Simulation summary

triclinic AlGa5MgN2P5 (P1), far pair / HSE06 (remark: doubtful: it includes the strain energy of another functional's geometry) / pair interaction energy (negative = attractive): -1.240 eV
orthorhombic Ti2La4N4Te3S (Amm2) / HSE06 / atomic volume: 20.8 Å³ per atom
ZrNbCo4 (F-43m), Ta substituting for Zr, 1 in 4 / SevenNet-l3i5 (machine-learned potential) / substitution energy E_sub: 0.08 eV
orthorhombic Al3Au2RhZrHf2 (Amm2), neutral Hf on the Al site (site 2 of 2), 36-atom cell, from the pure elements / r2SCAN / formation energy E_f: 1.38 eV